DFT results

4H-carborundum (P6₃mc), P_C center, 4H polytype, charge +1, on the C site with 4 Si at 1.89 Å, atom: P with 4 Si at 2.14 to 2.15 Å, part of the defect; HSE06 ΔSCF on r2SCAN geometries (remark: such values missed their lab check, which had only other elements); P 2p core-level shift with respect to P_Si in the +1 charge state -3.10 eV
cubic indium monophosphide (F-43m), (V_P–Hᵢ) defect complex, charge +2, atom: P with 4 In at 2.51 to 2.60 Å, 4.2 Å from the defect; PBEsol ΔSCF on r2SCAN geometries (remark: such values missed their lab check, which had only other elements; one k-point can split like atoms by about 0.3 eV); P 2p core-electron binding energy shift (ΔCEBE) relative to the pristine lattice 0.58 eV
alpha-quartz SiO2 (P3221), P on O's site, charge -1, atom: P with 2 Si at 2.09 to 2.10 Å, part of the defect; HSE06 ΔSCF on r2SCAN geometries (remark: such values missed their lab check, which had only other elements); P 2p core-level shift with respect to P_Si in the +1 charge state -10.83 eV
β-trisilicon tetranitride, (O_N–P_Si) defect complex, charge -2, on the N site with 3 Si at 1.73 Å, atom: P with 2 N at 1.79 to 1.80 Å and 1 Si at 2.22 Å, part of the defect; PBEsol ΔSCF on r2SCAN geometries (remark: such values missed their lab check, which had only other elements); P 2p core-level shift with respect to P_Si in the +1 charge state -6.13 eV
3C-gallium monophosphide, Hᵢ center, charge +1, atom: P with 1 H at 1.42 Å and 3 Ga at 2.37 Å, 1.4 Å from the defect; PBEsol ΔSCF on r2SCAN geometries (remark: such values missed their lab check, which had only other elements); P 2p core-electron binding energy shift (ΔCEBE) relative to the pristine lattice 0.91 eV
diamond-cubic germanium (Fd-3m), (P_Ge–P_Ge) defect complex, at the measured lattice, charge 0, atom: P with 3 Ge at 2.33 to 2.35 Å and 1 P at 2.91 Å, part of the defect; PBEsol ΔSCF on r2SCAN geometries (remark: such values missed their lab check, which had only other elements; one k-point can split like atoms by about 0.3 eV; less sure, as charge may have moved towards the hole); P 2p core-level shift with respect to P_Ge in the +1 charge state -1.15 eV
2H-tungsten(IV) selenide (P6₃/mmc), (O_Se–P_Se) defect complex, 2H polytype, at the measured lattice, charge -1, atom: P with 3 W at 2.44 Å and 1 O at 2.81 Å, part of the defect; HSE06 ΔSCF on r2SCAN geometries (remark: such values missed their lab check, which had only other elements); P 2p core-level shift with respect to P_Se in the -1 charge state 0.05 eV